DFT results

amorphous Al2O3 with 7.2×10¹⁴ OH/cm², reaction C6H5O* + H* → phenol at a full inhibitor layer of phenol (bound by phenol + OH* → C6H5O* + H2O; 3.6 per nm²), slab cell with a surface area of 1.11 nm² | transition-state theory on ωB97M-V//r2SCAN+rVV10 (remark: r2SCAN+rVV10 missed its lab check on layers' densities and losses; one patch of a glass that a learned potential made; the loss may only thin the layer; the slab has a lower form) | log10 of the net rate per site in s⁻¹, ignoring competing reactions (150 °C) 3.7 | log10 of the net rate per site in s⁻¹, ignoring competing reactions (250 °C) 6.5 | log10 of the net rate per site in s⁻¹, ignoring competing reactions (350 °C) 8.1 | log10 of the net rate per site in s⁻¹, ignoring competing reactions (450 °C) 9.0